Simulation summary

Task: estimate the DFT-r2SCAN result for a sheet of ordered Hf₀.₆Zr₀.₄S₂ (+1% uniaxial strain along a shortest lattice vector).
Answer: computed smallest direct gap 1.614 eV

Task: estimate the r2SCAN+rVV10 result for cubic MgCdGa₄O₈ [F-43m, cubic].
Answer: computed smallest direct gap 2.877 eV